{"formula": "BaLu2Te4 (barium lutetium telluride)", "sg": "Pnma", "case": "at 300 kelvin", "xc": "r2SCAN+rVV10", "cubic forces at classical thermal displacements percent of harmonic": 19, "four phonon percent of heat carrying phonons scattering": 6, "tunnelling percent of conductivity": 9}